Simulation summary

formula & symmetry & system & theory & remark & result \\
\hline
(100) LaNiSi surface & I4$_{1}$md & 8.4 Å thick film & DFT (PBE) & - & mean density of states in a window of roughly ±0.2 eV centred on E$_{F}$ 0.848 states/eV per atom \\
Mn$_{4}$Ru$_{2}$SiGe & P-4m2 & - & DFT (PBE) & doubtful & net magnetization 0.50 Bohr magnetons per atom \\